{"compound": "Ga4Ti2Ca", "space_group": "I4/mmm", "method": "PET-OMat-S (machine-learned potential)", "remark": "without LO-TO splitting", "ω_max(Γ) [cm⁻¹]": 283}
{"compound": "HgAs2", "space_group": "P-3m1", "method": "PET-OMAD-S+D3(BJ) (machine-learned potential)", "remark": "without LO-TO splitting", "ω_max(Γ) [cm⁻¹]": 229}
{"compound": "Ga4Ag5", "space_group": "I4/mmm", "method": "DFT (PBEsol)", "remark": "without LO-TO splitting", "ω_max(Γ) [cm⁻¹]": 165}
{"compound": "Cu2CdGeS3Te", "space_group": "Cm", "method": "PET-OMAD-S+D3(BJ) (machine-learned potential)", "remark": "without LO-TO splitting", "ω_max(Γ) [cm⁻¹]": 369}
{"compound": "AlMgCa", "space_group": "P-62m", "method": "MACE-MPA-0 (machine-learned potential)", "remark": "doubtful: it relaxed to a cell whose proportions differ from the given one's by over 8%; without LO-TO splitting", "ω_max(Γ) [cm⁻¹]": 247}
{"compound": "Hg5Se3Te2", "space_group": "Imm2", "method": "Stillinger-Weber (force field)", "remark": "without LO-TO splitting", "ω_max(Γ) [cm⁻¹]": 210}
{"compound": "SnCuPd", "space_group": "I4/mmm", "method": "DFT (PBEsol)", "remark": "without LO-TO splitting", "ω_max(Γ) [cm⁻¹]": 210}
{"compound": "CoRuMgSi", "space_group": "F-43m", "method": "PET-OMat-S (machine-learned potential)", "remark": "without LO-TO splitting", "ω_max(Γ) [cm⁻¹]": 369}
{"compound": "Ga2Mn2Sc2C", "space_group": "C2/m", "method": "MACE-MPA-0 (machine-learned potential)", "remark": "without LO-TO splitting", "ω_max(Γ) [cm⁻¹]": 599}
{"compound": "MoWNb2", "space_group": "F-43m", "method": "SevenNet-0 (machine-learned potential)", "remark": "without LO-TO splitting", "ω_max(Γ) [cm⁻¹]": 171}
{"compound": "AlCo2W", "space_group": "P4/mmm", "method": "MACE-MPA-0 (machine-learned potential)", "remark": "without LO-TO splitting", "ω_max(Γ) [cm⁻¹]": 319}
{"compound": "GaIn2Mg5", "space_group": "I4/mmm", "method": "PET-OMAD-S (machine-learned potential)", "remark": "without LO-TO splitting", "ω_max(Γ) [cm⁻¹]": 248}
{"compound": "ScIn3GaN5", "space_group": "Imm2", "method": "DFT (PBEsol)", "remark": "without LO-TO splitting", "ω_max(Γ) [cm⁻¹]": 635}
{"compound": "CuFe4Hf5", "space_group": "P4/mmm", "method": "DFT (PBEsol)", "remark": "without LO-TO splitting", "ω_max(Γ) [cm⁻¹]": 242}
{"compound": "AlAu2Zr", "space_group": "P63/mmc", "method": "EAM (force field)", "remark": "without LO-TO splitting", "ω_max(Γ) [cm⁻¹]": 230}
{"compound": "Hg2CdSTe2", "space_group": "Imm2", "method": "PET-OMat-S (machine-learned potential)", "remark": "without LO-TO splitting", "ω_max(Γ) [cm⁻¹]": 214}
{"compound": "CuAgScY", "space_group": "P4mm", "method": "PET-OMat-S (machine-learned potential)", "remark": "without LO-TO splitting", "ω_max(Γ) [cm⁻¹]": 192}
{"compound": "TaSnSe2", "space_group": "P-6m2", "method": "DFT (PBEsol)", "remark": "without LO-TO splitting", "ω_max(Γ) [cm⁻¹]": 282}
{"compound": "Al7Ga5", "space_group": "C2/m", "method": "DFT (PBEsol)", "remark": "without LO-TO splitting", "ω_max(Γ) [cm⁻¹]": 270}
{"compound": "Pt3YP", "space_group": "I4mm", "method": "PET-OMAD-S (machine-learned potential)", "remark": "without LO-TO splitting", "ω_max(Γ) [cm⁻¹]": 455}
{"compound": "Pd5ZrCa4", "space_group": "P4/mmm", "method": "DFT (PBEsol)", "remark": "without LO-TO splitting", "ω_max(Γ) [cm⁻¹]": 216}
{"compound": "Rh4Cu", "space_group": "R-3m", "method": "PET-OMAD-S (machine-learned potential)", "remark": "without LO-TO splitting", "ω_max(Γ) [cm⁻¹]": 251}
{"compound": "V6HfGe6", "space_group": "P6/mmm", "method": "DFT (PBEsol)", "remark": "without LO-TO splitting", "ω_max(Γ) [cm⁻¹]": 358}
{"compound": "SnIn2Ag8", "space_group": "C2/m", "method": "PET-MAD-S 1.6 (machine-learned potential)", "remark": "without LO-TO splitting", "ω_max(Γ) [cm⁻¹]": 137}